Computed values

When the Sn<sub>Co</sub> defect in Co<sub>2</sub>AlSi<sub>2</sub> (P-3m1, No. 164) (1 of 12 replaced) is calculated with DFT (PBEsol), the substitution energy is 4.46 eV.

We ran r²SCAN+rVV10 on Ti<sub>3</sub>Pt<sub>2</sub>NiGe<sub>3</sub> (P3m1, No. 156) and found that its mean electron mass is 1.93 m_e.